DFT results

Fe₃Co(010) in #65 (4.0 Å thick film) was studied in GGA-PBE, where its avg. NN distance rNN equals 2.409 angstrom, its z_max − z_min of the slab's atomic positions equals 1.993 angstrom and its shortest interatomic contact equals 2.336 angstrom.

ScAu₃(0001) in #194 (7.2 Å thick film) was studied in GGA-PBE, where its avg. NN distance rNN equals 2.891 angstrom, its z_max − z_min of the slab's atomic positions equals 4.896 angstrom and its shortest interatomic contact equals 2.809 angstrom.